First-principles data

| Crystal | Space group | System | Theory | Remark | Result |
|---|---|---|---|---|---|
| Ge dangling bond with mixed back-bonding (two Si, one Ge) near SiO2-covered relaxed Si0.5Ge0.5(001) | - | 0.5 Å into the Si0.5Ge0.5 from interface 2, total charge 0, reaction: Ge-H + HCl → Ge-Cl + H2 | RPBE + transition-state theory with a kT/h prefactor | one path at one site in one model; not checked against measurements | log10 of the zero-point-corrected reverse rate per second (at 125 °C) 0.0; log10 of the zero-point-corrected reverse rate per second (at 400 °C) 5.5 |
| initially bare cubic TaN(100), after replacing 1.3 N per nm² by 2 O each | - | 0.77 nm² cell | RPBE//r2SCAN+rVV10 | a rebuilt layer, which a real surface needn't reach; r2SCAN+rVV10's magnetism here may be an artefact; the starting surface has a lower form | work function 3.70 eV; change in work function from the unmodified surface 0.76 eV |
| a-SiO2 (4.1 OH/nm²) | - | band of the symmetric C-H stretch of CH3 bonded to Si (2 modes per cell) at the reacting site after the step O-H* + SiMe3(OMe) → O-SiMe2(OMe)* + CH4, 1.5 nm² per periodic cell | DFT-PBEsol | not checked against measurements; one small patch, and a learned potential made the glass; the product may have lower forms; rough, from few k-points | infrared intensity (per cell, summed over both in-plane directions) 31 km/mol |
| zirconium monocarbide | No. 225 | diffusion of interstitial Au | optB86b-vdW on r2SCAN geometries | not checked against measurements | migration barrier (in all three dimensions) 3.18 eV; solution energy at the highest saddle (against bulk Au) 9.86 eV; energy of the true interstitial above the lowest form, where it takes a host atom's site 2.63 eV; migration barrier as a true interstitial, never resting on a host atom's site 0.55 eV |